Calculated properties

According to AM05, CdHgS₂ [No. 8] (+1% uniaxial strain along [100], other dimensions held) has an effective mass of electrons of 0.06 mₑ.
According to LDA, Cd₂Mg₂S₃Se [No. 25] has an effective mass of electrons of 0.17 mₑ.